When an adlayer of (CH3)3CN on Si-terminated hexagonal MoSi2(10-11) (1.78 nm² cell) is calculated with RPBE//rev-vdW-DF2 (remark: not checked against measurements; the surface itself rearranges; may be far too high, as forms that rebuild the surface were set aside), the mean formation energy per adsorbate at 4.5 per nm², referenced to CH4(g), NH3(g) and H2(g) is 5.02 eV. We ran RPBE//rev-vdW-DF2 on SiH/Ru(0001) (1.02 nm² surface supercell) (remark: lies above a mixture of thinner and denser layers in rev-vdW-DF2) and found that its average formation energy per adsorbate at a coverage of 3.9 nm⁻², relative to gas-phase SiH4 and H2 is -1.34 eV.